DFT results

Task: estimate the r²SCAN result for a B_N-C_N pair in h-BN in P6₃/mmc (-1 charge state, lattice parameters fixed at experimental values) (remark: such values missed their lab check).
Answer: initial-state N 1s ΔBE referenced to the defect-free host (1 atom, distance to defect center 2.3 Å, algebraic minimum over 2 nonequivalent sites at that distance) -1.57 eV, initial-state N 1s core-level shift (CLS, binding-energy scale) from pristine bulk for one atom in the shell 2.3 Å from the defect center, higher in value of the shell's 2 site classes -1.27 eV, mean initial-state N 1s binding energy shift of 2 atoms at 3.3 Å from the defect centre, relative to the pristine crystal -0.99 eV, mean initial-state N 1s binding energy shift of 2 atoms at 3.4 Å from the defect centre, relative to the pristine crystal -1.02 eV, initial-state N 1s ΔBE referenced to the defect-free host (1 atom, distance to defect center 3.7 Å, algebraic minimum over 2 nonequivalent sites at that distance) -0.92 eV and initial-state N 1s core-level shift (CLS, binding-energy scale) from pristine bulk for one atom in the shell 3.7 Å from the defect center, higher in value of the shell's 2 site classes -0.75 eV

Task: estimate the r²SCAN result for a Ge_Al-Si_Al pair in wurtzite AlN (defect charge of 0) (remark: such values missed their lab check).
Answer: initial-state shift in N 1s core-electron binding energy (ΔCEBE) from its perfect-crystal value, for a single atom 1.6 Å from the defect center -0.69 eV, initial-state shift in N 1s core-electron binding energy (ΔCEBE) from its perfect-crystal value, for a single atom 2.2 Å from the defect center 0.23 eV, mean initial-state N 1s binding energy shift of 2 atoms at 2.3 Å from the defect centre, relative to the pristine crystal 0.90 eV, mean initial-state N 1s binding energy shift of 2 atoms at 3.2 Å from the defect centre, relative to the pristine crystal 0.00 eV, initial-state shift in N 1s core-electron binding energy (ΔCEBE) from its perfect-crystal value, for a single atom 3.3 Å from the defect center 0.13 eV and mean initial-state N 1s binding energy shift of 2 atoms at 4.0 Å from the defect centre, relative to the pristine crystal -0.47 eV

Task: estimate the r²SCAN result for a Cd_Ga-Sn_Ga pair in alpha-GaN (defect charge of 0) (remark: such values missed their lab check).
Answer: initial-state shift in N 1s core-electron binding energy (ΔCEBE) from its perfect-crystal value, for a single atom 1.3 Å from the defect center -0.13 eV, initial-state shift in N 1s core-electron binding energy (ΔCEBE) from its perfect-crystal value, for a single atom 2.2 Å from the defect center 0.50 eV, mean initial-state N 1s binding energy shift of 2 atoms at 2.7 Å from the defect centre, relative to the pristine crystal -0.59 eV, mean initial-state N 1s binding energy shift of 2 atoms at 3.2 Å from the defect centre, relative to the pristine crystal 0.44 eV, initial-state shift in N 1s core-electron binding energy (ΔCEBE) from its perfect-crystal value, for a single atom 3.6 Å from the defect center -0.62 eV and initial-state shift in N 1s core-electron binding energy (ΔCEBE) from its perfect-crystal value, for a single atom 4.6 Å from the defect center 0.25 eV